At the rev-vdW-DF2 level, a 2-atom Ta cluster on a free monolayer of MoS2, with one top S in 16 missing (unreacted with the surface) (remark: the same calculation in r2SCAN+rVV10 missed its lab check; only one of the forms has an atom in the vacancy; rests on an intact structure that is metastable against reacting with the surface; the program warned about an electronic state; the flat form isn't level) shows an energy of the heaped or upright form less the flat-lying form of 4.27 eV.
According to r2SCAN+rVV10, Cu_6 on TiN(111) with the next N plane completely substituted by O (no chemical reaction with the support) (remark: this method missed its lab check; an idealized termination; the flat form isn't level) has an energy of the heaped or upright form less the flat-lying form of -0.94 eV.
At the HSE06+D3(BJ)//r2SCAN+rVV10 level, the clean α-Al2O3(0001) surface with an adsorbed Pt_6 cluster (no chemical reaction with the support) (remark: the same calculation in r2SCAN+rVV10 missed its lab check; the flat form may be barely stable, or a saddle; the flat form isn't level) shows an energy of the heaped or upright form less the flat-lying form of 0.11 eV.
According to RPBE, an adsorbed platinum cluster of 5 atoms on the clean W-terminated WC(0001) surface (no chemical reaction with the support) (remark: the same calculation in r2SCAN+rVV10 missed its lab check; a larger cell may hold a lower, longer shape) has an energy of the heaped or upright form less the flat-lying form of 1.49 eV.